Computed values

harmonic transition-state theory on optB88-vdW//rev-vdW-DF2 run on breakdown of CNC(CH2)NC already adsorbed on ruthenium (0001) into CH2CNC* and CN* (remark: the same calculation in rev-vdW-DF2 missed its lab check on barriers) finished: lg(k_fwd/s⁻¹) at 200 °C = 2.8, lg(k_fwd/s⁻¹) at 300 °C = 4.7, lg(k_fwd/s⁻¹) at 400 °C = 6.1, log10 of the reverse reaction rate per site in s⁻¹ at unit coverages and 300 °C = 4.1
harmonic transition-state theory on RPBE//rev-vdW-DF2 run on H-transfer step from adsorbed AlHBr2 to the Mo(110) surface, AlHBr2* → AlBr2* + H* finished: lg(k_fwd/s⁻¹) at 200 °C = 12.7, lg(k_fwd/s⁻¹) at 300 °C = 12.8, lg(k_fwd/s⁻¹) at 400 °C = 12.9, log10 of the reverse reaction rate per site in s⁻¹ at unit coverages and 300 °C = 11.7, base-10 logarithm of the reactive sticking coefficient at 300 °C = 0.0